Simulation summary

At the r2SCAN level, dissolved Zr in ScAl (space group Pm-3m) (rich limits set by the pure elements or spontaneous vacancies, ignoring other compounds) (remark: this method missed its lab check; this route is in doubt) shows an activation energy for Sc-vacancy-mediated diffusion at equilibrium under Sc-rich conditions, referenced to the most stable site of 3.31 eV and an equilibrium Ea for Sc-vacancy-assisted diffusion from the ground-state site, Al-rich of 1.76 eV.